Computed values

AbA AbA-stacked MoSSe bilayer with the lower layer ordered S-Mo-Se and the upper layer Se-Mo-S, from the bottom, 8 GPa pressure applied perpendicular to the layers, first letter is the lowest site, anion sites in capitals by rev-vdW-DF2 (remark: not checked against measurements; sensitive to the choice of valence shells) → stacking energy (enthalpy) relative to AbA BcB 322.94 meV per unit cell, d$_{int}$ (distance between the layers' facing atomic planes) 3.260 Å